Simulation summary

According to HSE06 ΔSCF on r2SCAN+rVV10 geometries, a Si atom (bonded to 3 C and N) of intact adsorbed trimethyl(pyrrolidino)silane on dried amorphous SiO2, with strained, exposed Si and 1.4 free OH per nm² (coverage 0.69 per nm²) (remark: its lab check passed, but had no case like this; one small patch, and a learned potential made the glass; the surface is metastable, as it has a lower form) has a core-level Si 2p3/2 binding energy (from the vacuum level of the adsorbate-free surface, calibrated to one measured line) of 107.28 eV and a core-level Si 2p3/2 binding-energy shift (relative to the substrate's own line) of -1.57 eV.

According to r2SCAN-D4/SMD//B3LYP-D4, the Si(OH)3-OB(OH)2 + HF2⁻ reaction in water (Si–O cleavage, borosilicate glass cluster model) (with 3 extra explicit water molecules and 1 M etchant, via an associative route) (remark: this method missed its lab check) has a Gibbs energy of the product complex relative to the separated reactants (25 °C) of -20.7 kJ/mol.

According to PBEsol ΔSCF on r2SCAN+rVV10 geometries, an O atom (bonded to H and C; donating an H bond to O) of intact adsorbed EtCOOH on Ru(0001)-(2×2) with 0.25 ML of O in hcp sites (adsorbate coverage of 0.99 per nm²) (remark: not checked against measurements) has a core-level O 1s binding-energy shift (relative to O bonded to H and C in gaseous EtCOOH, after adding the adsorbate-free surface's work function) of -1.50 eV.

At the r2SCAN+rVV10 level, N2O adsorbed on bare MgO(100) (coverage 0.71 per nm², intact) shows a shortest bond from adsorbate O to surface Mg of 2.49 Å, a largest change in N-O bond length on adsorption of 0.003 Å and a largest change in N-N bond length on adsorption of -0.002 Å.